Calculated properties

compound, space group, system, functional, result, experiment
Rh2PtIn, I4/mmm, -, DFT-r2SCAN, lattice parameter a 4.031 angstrom; c 7.622 angstrom; volumetric mass density 13.83 g/cm3; ⟨d_NN⟩ 2.774 angstrom; min. internuclear distance 2.774 angstrom, -
ZnNi2Se4, I41/amd, -, DFT-r2SCAN, lattice parameter a 7.219 angstrom; c 10.21 angstrom, -
Ti4Rh5Cu, P4/mmm, -, DFT-PBEsol, lattice parameter a 3.111 angstrom; c 14.53 angstrom, -
Ni3In7, Im-3m, "lead replacing indium (4-fold site), 1 of 28 replaced", DFT-r2SCAN, lattice parameter a 9.196 angstrom; average nearest-neighbor distance at the 4-coordinate dopant site 2.677 angstrom; lattice volume change on a per-atom basis 0.461 %, -
Hf2ZrIr9, P4/mmm, "Pd substituting for Ir (site 3 of 4), 11.1% Pd", DFT-r2SCAN, lattice parameter a 3.957 angstrom; c 11.81 angstrom; average nearest-neighbor distance at the 12-coordinate dopant site 2.797 angstrom; lattice volume change on a per-atom basis 0.250 %, -
Hf3Rh2CuGaAl2, Cm, "germanium replacing aluminum, 1 of 6 replaced", DFT-r2SCAN, lattice parameter a 7.172 angstrom; b lattice parameter 12.37 angstrom; c 3.341 angstrom; average nearest-neighbor distance at the 4-coordinate dopant site 2.571 angstrom; lattice volume change on a per-atom basis -0.007 %, -
DyNi2Ge2, I4/mmm, -, DFT-PBEsol, lattice parameter a 4.026 angstrom; c 9.665 angstrom; volumetric mass density 9.012 g/cm3; ⟨d_NN⟩ 2.484 angstrom; min. internuclear distance 2.327 angstrom, "a = 4.035, c = 9.758 Å (CeAl2Ga2 type)"
K2ScSbTe4, P2/m, -, DFT-r2SCAN, lattice parameter a 7.678 angstrom; b lattice parameter 4.392 angstrom; c 8.521 angstrom; volumetric mass density 4.567 g/cm3; ⟨d_NN⟩ 3.127 angstrom; conventional unit cell angle β 107.1 degrees, -
Cd4Hg2S3Se3, Pmm2, -, DFT-r2SCAN, lattice parameter a 4.267 angstrom; b lattice parameter 4.268 angstrom; c 17.98 angstrom, -
rock-salt ScS, Fm-3m, "Ga substituting for Sc, 1 in 16", DFT-r2SCAN, lattice parameter a 5.230 angstrom; average nearest-neighbor distance at the 6-coordinate dopant site 2.633 angstrom; lattice volume change on a per-atom basis 1.174 %, -
BaZn3Ga4, P4/mmm, "cadmium replacing gallium, 1 of 16 replaced", DFT-r2SCAN, lattice parameter a 4.465 angstrom; c 8.198 angstrom; average nearest-neighbor distance at the 5-coordinate dopant site 2.733 angstrom; lattice volume change on a per-atom basis 1.103 %, -
Sc5Ga2Te, Fmmm, "silicon replacing gallium, 1 of 8 replaced", DFT-PBEsol, lattice parameter a 10.38 angstrom; b lattice parameter 10.32 angstrom; c 12.30 angstrom; average nearest-neighbor distance at the 9-coordinate dopant site 2.775 angstrom; lattice volume change on a per-atom basis -0.512 %, -